Relaxed structures from a DFT study of CH2 adsorbed on Al/Co-terminated CoAl(110) precovered with 7.7 CH3 per nm²

They can include metastable forms and reference structures, such as a clean host or a free molecule. Learned potentials proposed many of the starting structures, and made any amorphous part.

A slab (Al32C8Co32H23), relaxed in rev-vdW-DF2 with the first 32 atoms held:
95
Lattice="9.8332 0 0 -3.2777 9.2708 0 0 0 22.5" pbc="T T F"
Al 0 0 6
Co 2.458 0 6
Al 4.917 0 6
Co 7.375 0 6
Co -0.819 2.318 6
Al 1.639 2.318 6
Co 4.097 2.318 6
Al 6.555 2.318 6
Al -1.639 4.635 6
Co 0.819 4.635 6
Al 3.278 4.635 6
Co 5.736 4.635 6
Co -2.458 6.953 6
Al 0 6.953 6
Co 2.458 6.953 6
Al 4.917 6.953 6
Co 0.819 1.159 8.007
Al 3.278 1.159 8.007
Co 5.736 1.159 8.007
Al 8.194 1.159 8.007
Al 0 3.477 8.007
Co 2.458 3.477 8.007
Al 4.917 3.477 8.007
Co 7.375 3.477 8.007
Co -0.819 5.794 8.007
Al 1.639 5.794 8.007
Co 4.097 5.794 8.007
Al 6.555 5.794 8.007
Al -1.639 8.112 8.007
Co 0.819 8.112 8.007
Al 3.278 8.112 8.007
Co 5.736 8.112 8.007
Al 0.004 0.014 10.015
Co 2.448 0.002 9.966
Al 1.626 2.326 9.961
Co 4.1 2.296 9.962
Al 6.553 2.308 10.042
Co 8.983 2.348 10.012
Co 0.813 4.648 9.999
Al 3.274 4.628 10.047
Co 5.731 4.63 9.995
Co -2.44 6.959 9.979
Al 0.005 6.952 10.031
Al 1.652 9.245 10.008
Co 4.123 9.256 10.017
Al 8.18 4.64 10.057
Al 4.927 6.943 10.082
Co 2.473 6.951 10.081
Co 0.866 1.243 11.913
Co 2.405 3.338 11.949
Al 3.294 1.1 11.96
Co 5.691 1.072 11.969
Al 8.219 1.206 12.038
Al 4.844 3.352 11.962
Al -0.039 3.536 12.018
Al 6.602 5.853 11.976
Al -1.617 8.137 12.024
Co 0.789 8.108 11.992
Co 5.827 8.176 12.046
Co 7.255 3.464 12.123
Co -0.785 5.794 12.056
Al 1.67 5.766 12.079
Al 3.385 8.102 12.092
Co 4.106 5.644 12.151
C 5.668 4.622 13.339
C 1.192 2.58 13.578
H 1.06 1.483 13.817
C -0.179 8.737 13.762
C 2.819 9.202 13.812
H 5.545 0.903 13.904
C 7.763 2.565 13.922
H 2.188 2.851 14
C 3.043 5.749 13.957
H 3.259 0.501 14.138
H 8.347 1.64 14.149
H 5.231 3.914 14.075
H 6.12 5.343 14.055
C -0.8 5.629 14.077
C 6.063 8.079 14.068
H -1.198 8.496 14.134
H 0.457 3.096 14.221
H 1.986 6.025 14.196
H 7.054 0.046 14.335
H 0.484 8.088 14.348
H 6.81 2.425 14.445
H 8.318 3.354 14.445
H 6.864 7.413 14.443
H 2.218 8.491 14.386
H 3.198 4.783 14.456
H -0.059 4.93 14.507
H -1.777 5.293 14.455
H 3.63 6.514 14.491
H 5.133 7.691 14.513
H 6.256 9.063 14.529
H -0.591 6.591 14.559

A slab (Al32C8Co32H23), relaxed in rev-vdW-DF2 with the first 32 atoms held:
95
Lattice="9.8332 0 0 -3.2777 9.2708 0 0 0 22.5" pbc="T T F"
Al 0 0 6
Co 2.458 0 6
Al 4.917 0 6
Co 7.375 0 6
Co -0.819 2.318 6
Al 1.639 2.318 6
Co 4.097 2.318 6
Al 6.555 2.318 6
Al -1.639 4.635 6
Co 0.819 4.635 6
Al 3.278 4.635 6
Co 5.736 4.635 6
Co -2.458 6.953 6
Al 0 6.953 6
Co 2.458 6.953 6
Al 4.917 6.953 6
Co 0.819 1.159 8.007
Al 3.278 1.159 8.007
Co 5.736 1.159 8.007
Al 8.194 1.159 8.007
Al 0 3.477 8.007
Co 2.458 3.477 8.007
Al 4.917 3.477 8.007
Co 7.375 3.477 8.007
Co -0.819 5.794 8.007
Al 1.639 5.794 8.007
Co 4.097 5.794 8.007
Al 6.555 5.794 8.007
Al -1.639 8.112 8.007
Co 0.819 8.112 8.007
Al 3.278 8.112 8.007
Co 5.736 8.112 8.007
Co 2.433 0.015 9.989
Co 7.37 0 10.017
Al 9.812 0.015 10.042
Al 1.637 2.327 10.019
Co 4.12 2.302 9.993
Al 6.559 2.341 10.012
Co 8.992 2.334 10.001
Co 0.833 4.625 10.003
Al 3.267 4.634 10.018
Al 8.183 4.648 10.026
Co 5.712 4.654 9.99
Al -0.015 6.958 10.024
Co 2.436 6.971 10.008
Al 4.893 6.968 10.044
Co 7.372 6.954 10.014
Al 1.623 9.262 10.021
Co 5.736 1.185 11.931
Co 0.8 1.212 12.028
Al 3.259 1.189 12.032
Al -0.032 3.509 12.035
Co 2.459 3.474 11.973
Al 4.877 3.487 12.038
Co 7.3 3.536 12.044
Co -0.827 5.797 11.977
Al 1.596 5.809 12.035
Co 4.042 5.79 12.023
Al 6.513 5.809 12.036
Al -1.668 8.147 12.036
Co 5.757 8.098 12.019
Co 0.736 8.158 12.035
Al 8.25 1.24 12.085
Al 3.221 8.017 12.129
C 6.933 0.302 13.305
H 5.964 0.911 13.595
C 3.277 2.905 13.798
C 0.004 5.217 13.785
C 6.604 7.496 13.816
C 0.573 1.326 14.047
C 3.839 5.993 14.042
C 7.233 3.48 14.08
C 0.754 8.258 14.071
H 3.216 1.882 14.22
H 4.219 3.312 14.22
H -0.061 4.197 14.214
H 0.939 5.629 14.213
H 6.563 6.462 14.216
H -2.277 7.893 14.224
H 7.377 0.192 14.305
H 2.468 3.473 14.288
H -0.81 5.786 14.267
H 5.807 8.044 14.345
H 3.867 7.019 14.443
H 4.15 0.012 14.458
H 1.373 0.698 14.476
H 9.458 0.939 14.452
H 0.713 2.326 14.483
H 8.07 2.889 14.489
H 6.318 3.001 14.463
H 7.296 4.476 14.546
H 2.952 5.51 14.479
H 4.709 5.468 14.473
H 1.604 7.689 14.488
H -0.156 7.845 14.536

A slab (Al32C8Co32H23), relaxed in rev-vdW-DF2 with the first 32 atoms held:
95
Lattice="9.8332 0 0 -3.2777 9.2708 0 0 0 22.5" pbc="T T F"
Al 0 0 6
Co 2.458 0 6
Al 4.917 0 6
Co 7.375 0 6
Co -0.819 2.318 6
Al 1.639 2.318 6
Co 4.097 2.318 6
Al 6.555 2.318 6
Al -1.639 4.635 6
Co 0.819 4.635 6
Al 3.278 4.635 6
Co 5.736 4.635 6
Co -2.458 6.953 6
Al 0 6.953 6
Co 2.458 6.953 6
Al 4.917 6.953 6
Co 0.819 1.159 8.007
Al 3.278 1.159 8.007
Co 5.736 1.159 8.007
Al 8.194 1.159 8.007
Al 0 3.477 8.007
Co 2.458 3.477 8.007
Al 4.917 3.477 8.007
Co 7.375 3.477 8.007
Co -0.819 5.794 8.007
Al 1.639 5.794 8.007
Co 4.097 5.794 8.007
Al 6.555 5.794 8.007
Al -1.639 8.112 8.007
Co 0.819 8.112 8.007
Al 3.278 8.112 8.007
Co 5.736 8.112 8.007
Co 7.363 0 10.045
Al 1.661 2.314 10.048
Co 4.109 2.312 9.991
Al 6.558 2.317 10.027
Co 9.014 2.306 9.986
Al -1.62 4.629 9.96
Co 0.858 4.615 10.022
Al 3.293 4.64 10.033
Co 5.742 4.663 9.953
Al -0.001 6.928 10.039
Co -2.459 6.958 9.993
Co 2.448 6.955 10.02
Al 4.924 6.981 9.999
Co -0.844 9.252 10.002
Al 1.625 9.267 10.066
Al 6.544 9.259 10.059
Co 7.492 3.518 11.912
Al 5.035 3.565 11.929
Co -0.82 5.635 11.949
Co 4.229 5.853 11.944
Al 3.262 1.079 11.966
Co 0.814 1.18 12.021
Al 8.152 1.173 12.037
Al 0.09 3.391 12.011
Al 6.608 5.771 11.978
Al -1.635 8.048 12.049
Al 3.205 8.15 12.018
Co 2.655 3.497 12.133
Al 1.642 5.733 12.076
Co 0.777 8.02 12.067
Co 5.753 8.072 12.123
Co 5.713 1.27 12.15
C 4.138 2.361 13.331
C 7.788 4.861 13.59
C 4.229 7.193 13.613
H 4.221 6.052 13.715
C 0.331 1.96 13.883
H 7.738 3.771 13.862
C 2.257 4.524 13.934
C -2.802 8.13 13.908
C 6.603 1.065 14.006
H -1.067 5.227 13.99
H 3.647 1.673 14.056
H 4.64 3.034 14.059
H 3.286 7.516 14.102
C 0.636 7.989 14.097
H 7.576 0.592 14.248
H 0.093 3.01 14.161
H 7.002 5.34 14.207
H 1.739 5.487 14.174
H -1.777 8.472 14.158
H 4.997 7.489 14.326
H -0.492 1.411 14.364
H 1.258 1.735 14.437
H 3.237 4.622 14.417
H 6.932 7.172 14.438
H 6.405 8.872 14.408
H 5.855 0.435 14.512
H 6.609 2.049 14.497
H 1.685 3.788 14.512
H -0.037 7.212 14.495
H 0.285 8.952 14.517
H 1.612 7.807 14.58

A slab (Al32C8Co32H23), relaxed in rev-vdW-DF2 with the first 32 atoms held:
95
Lattice="9.8332 0 0 -3.2777 9.2708 0 0 0 22.5" pbc="T T F"
Al 0 0 6
Co 2.458 0 6
Al 4.917 0 6
Co 7.375 0 6
Co -0.819 2.318 6
Al 1.639 2.318 6
Co 4.097 2.318 6
Al 6.555 2.318 6
Al -1.639 4.635 6
Co 0.819 4.635 6
Al 3.278 4.635 6
Co 5.736 4.635 6
Co -2.458 6.953 6
Al 0 6.953 6
Co 2.458 6.953 6
Al 4.917 6.953 6
Co 0.819 1.159 8.007
Al 3.278 1.159 8.007
Co 5.736 1.159 8.007
Al 8.194 1.159 8.007
Al 0 3.477 8.007
Co 2.458 3.477 8.007
Al 4.917 3.477 8.007
Co 7.375 3.477 8.007
Co -0.819 5.794 8.007
Al 1.639 5.794 8.007
Co 4.097 5.794 8.007
Al 6.555 5.794 8.007
Al -1.639 8.112 8.007
Co 0.819 8.112 8.007
Al 3.278 8.112 8.007
Co 5.736 8.112 8.007
Co 2.439 0.015 9.99
Al 4.903 0.008 10.042
Co 7.375 -0.001 10.021
Al 9.822 0.006 10.034
Al 1.622 2.317 10.026
Co 4.101 2.315 9.99
Al 6.543 2.328 10.042
Co 8.992 2.332 9.991
Co 0.836 4.624 9.99
Co 5.716 4.649 9.988
Al 8.191 4.642 10.027
Al 3.273 4.652 10.024
Co -2.442 6.942 10.001
Al -0.008 6.954 10.027
Co 2.437 6.969 9.992
Al 4.907 6.962 10.034
Al 3.256 1.143 12.032
Co 0.761 1.209 12.048
Co 5.74 1.155 12.03
Al 8.17 1.193 12.044
Al -0.019 3.501 12.04
Co 2.463 3.476 11.965
Al 4.923 3.502 12.028
Co 7.335 3.528 12.042
Co -0.817 5.791 11.979
Al 1.609 5.804 12.04
Co 4.03 5.831 12.049
Al 6.517 5.817 12.035
Al -1.673 8.141 12.035
Co 0.757 8.13 12.041
Al 3.238 8.123 12.045
Co 5.736 8.112 11.985
C 3.511 2.73 13.414
C 6.614 0.534 13.816
C 0.031 5.192 13.783
C 6.555 7.53 13.797
C 0.729 1.308 14.08
H 3.118 1.957 14.105
H 4.154 3.336 14.086
C 7.162 3.624 14.065
C 3.926 5.825 14.081
C 0.604 8.264 14.064
H 7.569 0.928 14.219
H -0.035 4.172 14.212
H 0.969 5.596 14.212
H 6.486 6.51 14.223
H -2.34 7.935 14.224
H 3.289 8.772 14.218
H 5.822 1.09 14.343
H -0.784 5.767 14.258
H 5.744 8.103 14.28
H 3.965 0.014 14.468
H 1.522 0.656 14.489
H -0.21 0.958 14.538
H 0.934 2.315 14.471
H 7.983 3.025 14.497
H 6.231 3.199 14.471
H 7.267 4.63 14.499
H 3.045 5.293 14.471
H 4.805 5.295 14.489
H 3.941 6.826 14.54
H 1.446 7.694 14.497
H -0.307 7.824 14.498
